DFT results

## KBiO3 (space group I4/mcm)
r2SCAN meta-GGA results
mass density: 6.75 g/cc
energy above the convex hull of competing phases: 66 meV/atom
E_coh per atom: 3.55 eV per atom
DOS(EF): 0.21 per eV per atom

## ScVSi (space group P4/nmm)
r2SCAN meta-GGA results
mean atomic volume: 16.6 Å3/atom

## LaGeS3(100) surface (space group P2_1/c)
r2SCAN meta-GGA results
specific surface energy: 0.42 J/m²

## Mg2NiNb2O8 (space group C2/c)
r2SCAN+U results
mean atomic volume: 10.9 Å3/atom

## Pd3Te4 (space group P-3m1)
r2SCAN+rVV10 results
formation energy: -0.35 eV per atom

## In7GeIrO8 (space group F-43m)
r2SCAN+rVV10 results
mean atomic volume: 15.3 Å3/atom

## K2Te3 (space group Pnma), temperature: 600, bands: hse06, carriers: electrons, doping: 19
strained cells' stresses (r2SCAN+rVV10) results
longitudinal modulus M passed to AMSET: 31 GPa

## Tb2Sn2O7 (space group Fd-3m)
r2SCAN meta-GGA results
formation energy: -2.86 eV per atom